Calculated properties

Compound	Method	Remark	Result
cubic C(110)/InGaAs2(100) [zincblende (110)] junction	r²SCAN+rVV10 with HSE06 band edges	-	valence-band edge of C above that of InGaAs2 -0.47 eV; conduction-band edge of C above that of InGaAs2 4.27 eV
Te(10-10)/RbSmO2(0001) junction	r²SCAN+rVV10 with HSE06 band edges	4f levels left out	valence-band edge of Te above that of RbSmO2 0.33 eV; conduction-band edge of Te above that of RbSmO2 -4.15 eV
MoO3(100)/Sn2S3(001) junction	r²SCAN+rVV10 with HSE06 band edges	-	valence-band edge of MoO3 above that of Sn2S3 -2.34 eV; conduction-band edge of MoO3 above that of Sn2S3 -0.36 eV
BP(110)/YNiBi(110) junction	r²SCAN+rVV10 with HSE06 band edges	-	valence-band edge of BP above that of YNiBi -0.72 eV; conduction-band edge of BP above that of YNiBi 1.01 eV
hexagonal CdSe(10-10)/AgInSe2(101) junction	r²SCAN+rVV10 with HSE06 band edges	-	valence-band edge of CdSe above that of AgInSe2 -0.34 eV; conduction-band edge of CdSe above that of AgInSe2 0.23 eV
P42/n Ag4SiO4(111) on I23 Bi12GeO20(110)	r²SCAN+rVV10 with HSE06 band edges	-	valence-band edge of Ag4SiO4 above that of Bi12GeO20 0.80 eV
R-3 ZnGeO3(0001) on F-43m BN(111)B	r²SCAN+rVV10 with HSE06 band edges	-	valence-band edge of ZnGeO3 above that of BN -2.90 eV; conduction-band edge of ZnGeO3 above that of BN -4.23 eV
I-42d MgSiAs2(001) on F-43m InP(100), fit 2	r²SCAN+rVV10 with HSE06 band edges	not checked against measurements	valence-band edge of MgSiAs2 above that of InP 0.10 eV; conduction-band edge of MgSiAs2 above that of InP 0.47 eV
tetragonal HfO2(001)/CaZnF4(001) junction	r²SCAN+rVV10 with HSE06 band edges	-	valence-band edge of HfO2 above that of CaZnF4 1.63 eV; conduction-band edge of HfO2 above that of CaZnF4 0.11 eV
ZnSe(110)/InP(110) junction	r²SCAN+rVV10 with HSE06 band edges	-	valence-band edge of ZnSe above that of InP -0.44 eV
Si3Ge(110) [diamond structure (100)]/Ge(100) junction, coincidence cell 2	r²SCAN+rVV10 with dielectric-dependent hybrid r²SCAN band edges	not checked against measurements	valence-band edge of Si3Ge above that of Ge -0.60 eV; conduction-band edge of Si3Ge above that of Ge -0.41 eV
SrMg2N2(10-11)/hexagonal CdSe(11-20) junction	r²SCAN+rVV10 with HSE06 band edges	-	valence-band edge of SrMg2N2 above that of CdSe 0.40 eV; conduction-band edge of SrMg2N2 above that of CdSe 1.88 eV
MgGeP2(001)/Ge(100) junction	r²SCAN+rVV10 with dielectric-dependent hybrid r²SCAN band edges	this method missed its lab check	valence-band edge of MgGeP2 above that of Ge -1.14 eV; conduction-band edge of MgGeP2 above that of Ge 0.52 eV
YI3(0001)/SrUO4(01-12) junction	r²SCAN+rVV10 with HSE06 band edges	-	valence-band edge of YI3 above that of SrUO4 0.05 eV; conduction-band edge of YI3 above that of SrUO4 0.07 eV
RbF(100)/Lu2Si2O7(110) junction	r²SCAN+rVV10 with HSE06 band edges	-	valence-band edge of RbF above that of Lu2Si2O7 -1.84 eV; conduction-band edge of RbF above that of Lu2Si2O7 -0.82 eV
GaP(110)/CuAlS2(110) junction	r²SCAN+rVV10 with dielectric-dependent hybrid r²SCAN band edges	not checked against measurements	valence-band edge of GaP above that of CuAlS2 0.66 eV; conduction-band edge of GaP above that of CuAlS2 -0.47 eV